First-principles data

α-cristobalite SiO2(101) with 4.9 single silanols per nm², reaction O-InEt2* + H2O → O-InEt(OH)* + C2H6 (co-reactant's ligand exchange; following O-H* + InEt3 → O-InEt2* + C2H6; the grafted In is bonded to one O and one OH of the surface), 1.63 nm² cell by transition-state theory on HSE06-D3(BJ)//r²SCAN+rVV10 with a CCSD(T) cluster correction (remark: r2SCAN+rVV10 missed its lab check on barriers) => base-10 logarithm of the forward reaction rate constant (s⁻¹) from the adsorbed complex at 300 °C 1.6, base-10 logarithm of the forward reaction rate constant (s⁻¹) from the adsorbed complex at 400 °C 3.1
amorphous Ta2O5 with a surface OH density of 4.7 nm⁻², reaction O-TaCl4* + H2O → O-TaCl3(OH)* + HCl (co-reactant's ligand exchange; following O-H* + TaCl5 → O-TaCl4* + HCl; the grafted Ta is bonded to one O of the surface; one surface proton has also moved), periodic cell with a 1.27 nm² cross section by transition-state theory on RPBE//r²SCAN+rVV10 (remark: r2SCAN+rVV10 missed its lab check on barriers; one patch of a glass that a learned potential made; the barrier may be largely the molecule's release from another site; the products lie above the transition state; the reference surface relaxed to a lower form) => base-10 logarithm of the forward reaction rate constant (s⁻¹) from the adsorbed complex at 400 °C 8.1
otherwise unpassivated Ge(001)-(2×1), reaction SiCl3* → SiCl2* + Cl* (decomposition of an adsorbed fragment; the group's Cl moves to a surface Ge atom that is bonded to its site, and its Si atom bonds to a surface Ge atom that is bonded to its site) at neighbouring atoms of two dimers in one row (Ge-SiCl3 and Ge-Cl), 2.56 nm² slab cell by transition-state theory on RPBE//r²SCAN+rVV10 (remark: r2SCAN+rVV10 missed its lab check on barriers; a state with two lone dangling bonds may have a lower, spin-polarized form) => log10 of the rate constant in s⁻¹ at 300 °C 3.3, log10 of the rate constant in s⁻¹ at 400 °C 4.7, log10 of the rate constant in s⁻¹ at 500 °C 5.7
otherwise H-covered Si(001)-2×1, with its top layer of Ge, reaction GeH2C4H9* → GeH3* + CH2C(CH3)2(g) (β-hydride elimination; the group's β H atom goes to the Ge atom that bore the alkyl) at the two atoms of one dimer (Ge-GeH2C4H9 and Ge-H), 2.36 nm² cell by transition-state theory on HSE06-D3(BJ)//r²SCAN+rVV10 with a CCSD(T) cluster correction (remark: not checked against measurements) => log₁₀(k/s⁻¹) for barrier crossing at 400 °C -13.3, log₁₀(k/s⁻¹) for barrier crossing at 600 °C -7.1, log₁₀(k/s⁻¹) for barrier crossing at 800 °C -3.2, log₁₀(k/s⁻¹) for barrier crossing at 1000 °C -0.6
amorphous Si2N2O surface with 1.7 NH2/nm², 3.4 OH/nm² and 3.4 NH/nm², etch step (*NH)2(*O)Si(OH) + HF(g) + H2O(g) → (*NH)2(*O)SiF + H2O(g) + H2O(g) (HF replacing OH, with H2O as the proton's relay), 1.18 nm² slab cell, reaction at the Si with starting bonds of 1.62 and 1.66 Å to O and 1.70 and 1.73 Å to N, of which the 1.62 Å one is cleaved by transition-state theory on r²SCAN+rVV10 (remark: this method missed its lab check on barriers; a higher saddle may lie on the way; its edge-sharing tetrahedra may be unusually reactive; one patch of a glass that a learned potential made; one site of one small amorphous model; the products lie above the transition state; the saddle may be that of another motion; the surface is metastable, as it has a lower form) => log10 k (k in s⁻¹, reaction from the adsorbed state, 25 °C) -11.6, log10 k (k in s⁻¹, reaction from the adsorbed state, 250 °C) -1.7, log10 k (k in s⁻¹, reaction from the adsorbed state, 600 °C) 3.5
(100) silicon with a 2×1 dimer reconstruction and every dimer atom singly F-terminated, etch step (*Si)2(*SiF)SiF + H2O(g) → (*Si)2SiF(OH) + *SiHF (H2O breaking the Si-Si dimer bond), periodic slab with a lateral area of 1.18 nm² by transition-state theory on HSE06-D3(BJ)//r²SCAN+rVV10 with a ωB97M-V cluster correction (remark: r2SCAN+rVV10 missed its lab check on barriers) => log10 k (k in s⁻¹, reaction from the adsorbed state, 25 °C) -7.6, log10 k (k in s⁻¹, reaction from the adsorbed state, 250 °C) 0.9
monoclinic HfO2(001) bearing 7.6 bridging OH per nm² (hydroxylated), reaction O-H* + O-SiH3* → (O)2SiH2* + H2 (later ligand exchange; following O-H* + SiH3(NiPr2) → O-SiH3* + HNiPr2; the grafted Si is bonded to one O of the surface), periodic cell with a 1.06 nm² cross section by transition-state theory on RPBE//r²SCAN+rVV10 (remark: r2SCAN+rVV10 missed its lab check on barriers; may be largely strain) => log₁₀(k/s⁻¹) for barrier crossing at 100 °C 1.1, log₁₀(k/s⁻¹) for barrier crossing at 200 °C 3.3, log₁₀(k/s⁻¹) for barrier crossing at 300 °C 4.8, log₁₀(k/s⁻¹) for barrier crossing at 400 °C 5.8
otherwise H-covered diamond(001)-2×1, reaction BH2* → BH* + H* (decomposition of an adsorbed fragment; the group's H moves to a surface C atom that is bonded to its site) at the two atoms of one dimer (C-BH2 and bare C), 1.01 nm² slab cell by transition-state theory on HSE06-D3(BJ)//r²SCAN+rVV10 (remark: r2SCAN+rVV10 missed its lab check on barriers; the surface rearranged as it relaxed) => log10 of the rate constant in s⁻¹ at 700 °C 8.1, log10 of the rate constant in s⁻¹ at 900 °C 9.0, log10 of the rate constant in s⁻¹ at 1100 °C 9.7
hydroxylated α-Al2O3(0001) (15.3 bridging OH nm⁻²), reaction O-H* + Ti(OEt)4 → O-Ti(OEt)3* + EtOH (first ligand exchange), periodic cell with a 1.37 nm² cross section by transition-state theory on r²SCAN+rVV10 (remark: this method missed its lab check on barriers; the products lie above the transition state) => base-10 logarithm of the forward reaction rate constant (s⁻¹) from the adsorbed complex at 100 °C 8.7, base-10 logarithm of the forward reaction rate constant (s⁻¹) from the adsorbed complex at 200 °C 9.5, base-10 logarithm of the forward reaction rate constant (s⁻¹) from the adsorbed complex at 300 °C 10.1, base-10 logarithm of the forward reaction rate constant (s⁻¹) from the adsorbed complex at 400 °C 10.5
hydroxylated wurtzite ZnO(0001), with 5.6 bridging OH per nm², reaction O-H* + AlMe2(OiPr) → O-AlMe(OiPr)* + CH4 (first ligand exchange), 1.08 nm² cell by transition-state theory on RPBE//r²SCAN+rVV10 (remark: r2SCAN+rVV10 missed its lab check on barriers; the polar slab has an unscreened field; this method's largest rise lies between other states) => common logarithm of the rate constant in s⁻¹ for going from an intermediate over the barrier at 100 °C 0.1, common logarithm of the rate constant in s⁻¹ for going from an intermediate over the barrier at 200 °C 2.8, common logarithm of the rate constant in s⁻¹ for going from an intermediate over the barrier at 300 °C 4.5, common logarithm of the rate constant in s⁻¹ for going from an intermediate over the barrier at 400 °C 5.7
Ta(110) clean surface, reaction C5H5* → C5H4* + H* (ligand's decomposition on a metal; following CpH → C5H5* + H), 1.23 nm² slab cell by transition-state theory on RPBE//r²SCAN+rVV10 => log10 of the rate constant in s⁻¹ at 100 °C 3.5, log10 of the rate constant in s⁻¹ at 200 °C 5.6, log10 of the rate constant in s⁻¹ at 300 °C 7.0, log10 of the rate constant in s⁻¹ at 400 °C 8.0
β-phase Si3N4(0001) at coverages of 6.0 NH2 nm⁻² and 6.0 NH nm⁻², reaction N-H* + Ge(OEt)4 → N-Ge(OEt)3* + EtOH (first ligand exchange), periodic cell with a 1.50 nm² cross section by transition-state theory on r²SCAN+rVV10 (remark: this method missed its lab check on barriers) => base-10 logarithm of the forward reaction rate constant (s⁻¹) from the adsorbed complex at 100 °C 6.4, base-10 logarithm of the forward reaction rate constant (s⁻¹) from the adsorbed complex at 200 °C 7.8, base-10 logarithm of the forward reaction rate constant (s⁻¹) from the adsorbed complex at 300 °C 8.7, base-10 logarithm of the forward reaction rate constant (s⁻¹) from the adsorbed complex at 400 °C 9.3